Computed values

KZnHgAlS4 (C2); PBEsol; average ε∞ 5.866; polarization-averaged long-wavelength refractive index 2.422
NaCd2GaSe2S2 (Fmm2); r2SCAN; average ε∞ 5.257; polarization-averaged long-wavelength refractive index 2.293
Mg6TeS5 (Cm); r2SCAN; average ε∞ 4.035; polarization-averaged long-wavelength refractive index 2.009
InAl4P3As2 (R3m); r2SCAN+D3(BJ); average ε∞ 8.086; polarization-averaged long-wavelength refractive index 2.844; birefringence Δn (ne − no) 0.021